compound  space group  system  theory  remark  result
Al5As5InSb  Cm, no. 8  +0.8% [010] uniaxial strain  DFT-PBEsol  -  energy relative to the unstrained cell 0.446 meV/atom; uniaxial stress, positive in tension 0.732 GPa
Pt3Rb2S4  Fmmm, no. 69  -2% isotropic strain within the (001) plane  MACE-MPA-0 (machine-learned potential)  doubtful: it relaxed to a cell whose proportions differ from the given one's by over 8%  energy relative to the unstrained cell 5.981 meV/atom; mean in-plane stress, positive in tension -1.926 GPa
AuC2Na  P4/mmm, no. 123  -1% isotropic strain within the (001) plane  DFT-PBEsol  -  energy relative to the unstrained cell 0.738 meV/atom; mean in-plane stress, positive in tension -0.575 GPa
Al2NP  R3m, no. 160  biaxially strained by +1.6% in the (10-10) plane, cell otherwise fixed  PET-MAD-S 1.6+D3(BJ) (machine-learned potential)  -  energy relative to the unstrained cell 7.671 meV/atom; mean in-plane stress, positive in tension 4.946 GPa
Au4Cu3In  I4/mmm, no. 139  +0.8% [100] uniaxial strain  DFT-r2SCAN  doubtful  energy relative to the unstrained cell -0.099 meV/atom
GeSi8Sn  Imm2, no. 44  -1% [001] uniaxial strain  SCAN+rVV10  -  energy relative to the unstrained cell 0.778 meV/atom; uniaxial stress, positive in tension -1.172 GPa
KNaO4Zn3  Cm, no. 8  +2.25% isotropic strain within the (001) plane  DFT-PBEsol  -  energy relative to the unstrained cell 3.858 meV/atom; mean in-plane stress, positive in tension 2.131 GPa
AuPt2Sr6  P-31m, no. 162  +2.4% isotropic strain within the (0001) plane  MS-PBEl  -  energy relative to the unstrained cell 5.836 meV/atom; mean in-plane stress, positive in tension 0.960 GPa